Simulation summary

r2SCAN ΔSCF on r2SCAN+rVV10 geometries run on clean (0001) surface of cobalt, Si atom (in ClHSi; bonded to H and Cl, and to 3 Co of the surface) of reacted SiH3Cl (split into ClH2Si (on Co) and H (on Co)), adsorbate coverage of 1.19 per nm² (remark: not checked against measurements; other products may be lower) finished: ΔBE(Si 2p3/2) vs. Si bonded to 3 H and Cl in SiH3Cl(g) (adsorbate-free surface work function added) = -2.71 eV, initial-state part of the Si 2p3/2 shift (relative to Si bonded to 3 H and Cl in gaseous SiH3Cl, after adding the adsorbate-free surface's work function) = 1.01 eV, final-state (screening) part of the Si 2p3/2 shift (relative to Si bonded to 3 H and Cl in gaseous SiH3Cl, after adding the adsorbate-free surface's work function) = -3.72 eV
r2SCAN ΔSCF on r2SCAN+rVV10 geometries run on clean (0001) surface of β-Si3N4, Si atom (in C5H16NSi2; bonded to N and 3 C) of reacted SiMe3(NHSiMe3) (split into C5H16NSi2 (on N and Si) and CH3 (on Si)), adsorbate coverage of 0.67 per nm² (remark: not checked against measurements; the surface is metastable, as it has a lower form; other products may be lower) finished: Si 2p3/2 CLS vs. Si bonded to N and 3 C in gas-phase SiMe3(NHSiMe3) = 1.16 eV, initial-state part of the Si 2p3/2 shift (relative to Si bonded to N and 3 C in gaseous SiMe3(NHSiMe3)) = 2.21 eV, final-state (screening) part of the Si 2p3/2 shift (relative to Si bonded to N and 3 C in gaseous SiMe3(NHSiMe3)) = -1.05 eV